Computed values

According to HSE06, a neutral Zr vacancy (6-fold site) in Zr3C2Sn (space group P63/mmc) (36-atom cell) has a DOS near EF (about ±0.4 eV) of 0.251 states/eV per atom.

At the PBEsol level, IrO2 (space group Pa-3) shows a DOS near EF (about ±0.4 eV) of 0.612 states/eV per atom.